Compound; System; Method; Remark; Result
HCl on Al-terminated Ni₂Al₃(101̄1); -; rev-vdW-DF2; "this method missed its lab check; some starts fell apart, so it may be short-lived"; adsorption energy (negative if bound) -0.28 eV
BCl₃ on bare germanium(111), (2×2) with adatoms and rest atoms; undissociated, 0.60 molecules/nm²; RPBE-D3//r2SCAN+rVV10; "the same calculation in r2SCAN+rVV10 missed its lab check; at best metastable, as a reacted form is lower in r2SCAN+rVV10"; adsorption energy (negative if bound) -0.84 eV
aniline adsorbed on hydroxylated α-Al2O3(0001), with 5.1 terminal OH and 5.1 bridging OH per nm²; undissociated, 0.73 molecules/nm²; r2SCAN+rVV10; "not checked against measurements; at best metastable, as a reacted form is lower in r2SCAN+rVV10; a bond of the surface opens"; adsorption energy (negative if bound) -1.20 eV
Mo(PF₃)₆ on NH/Mo(110) at a precoverage of 6.8 NH/nm²; supercell area of 1.75 nm²; optB88-vdW//rev-vdW-DF2; the same calculation in rev-vdW-DF2 missed its lab check on clean surfaces; "adsorption energy (negative if bound) -0.75 eV; change in adsorption energy from the clean surface (positive if weaker) -0.10 eV"
SiMe3(NMe2) adsorbed on GaN(10-10), with one F on each top Ga and one H on each top N; undissociated, 1.01 molecules/nm²; r2SCAN+rVV10; not checked against measurements; adsorption energy (negative if bound) -0.73 eV
SiH3Cl adsorbed on Si-terminated tetragonal MoSi2(112) precovered with 3.6 (Cp) per nm²; 1.65 nm² cell; rev-vdW-DF2; "this method missed its lab check on clean surfaces; the search may have missed a lower arrangement of the layer"; adsorption energy (negative if bound) -0.29 eV
atomic I adsorbed on Co/Si-terminated CoSi(100) precovered with 5.1 I per nm²; 1.17 nm² cell; RPBE//rev-vdW-DF2; "the same calculation in rev-vdW-DF2 missed its lab check on clean surfaces; the layer rearranges into a higher form than its reference, and a lower one may exist; the search may have missed a lower arrangement of the layer"; "adsorption energy (negative if bound) -0.44 eV; change in adsorption energy from the clean surface (positive if weaker) 1.75 eV"
adsorbed F atom on the Ru/Si-terminated RuSi(110) surface (CsCl-type lattice) pre-dosed with 3.1 Cl per nm²; supercell area of 0.97 nm²; RPBE//rev-vdW-DF2; the same calculation in rev-vdW-DF2 missed its lab check on clean surfaces; "adsorption energy (negative if bound) -4.27 eV; change in adsorption energy from the clean surface (positive if weaker) 0.04 eV"